Calculated properties

crystal, space group, case, functional, remark, result
HfZrO4, Pc, "substitutional Y on the Hf site complexed with substitutional Ta on the Hf site, ordered alloy, ground-state structure in each charge state", HSE06, its two charges lie on unlike sites or axes; not checked against measurements, trap level Et − Ev (0/-) 4.86 eV; rate of change with pressure of ET − EV for the (0/-1) level 11 meV/GPa; pressure derivative of the (0/-1) level depth below the conduction-band minimum 0 meV/GPa
monoclinic ZrO2, -, "substitutional Y on the Zr site complexed with substitutional Mg on the Zr site, most favourable atomic arrangement for each defect charge", r2SCAN, its two charges lie on unlike sites or axes; not checked against measurements, trap level Et − Ev (0/-) 0.47 eV; rate of change with pressure of ET − EV for the (0/-1) level 7 meV/GPa; pressure derivative of the (0/-1) level depth below the conduction-band minimum -6 meV/GPa
interstitial hydrogen within the layer of free-standing single-layer 2H-MoTe2, -, -, rev-vdW-DF2, its spin or shape changed in this method; such values missed their lab check, trap level Et − Ev (0/-) 1.26 eV; trap depth Ec − Et (0/-) -0.15 eV; defect level ε(0/-1) with respect to the vacuum level -3.82 eV
beta-Ga2O3, C2/m, "vacant O site complexed with substitutional N on the O site, at O sites with 4 Ga neighbors (average 2.01 Å) and 3 Ga neighbors (average 1.87 Å), spin moment 0 μB in the +3 charge state and 1 μB in the +2 charge state", HISS, the pair isn't bound at some charges; this method missed its lab check, trap level Et − Ev (3+/2+) 1.50 eV; trap depth Ec − Et (3+/2+) 3.89 eV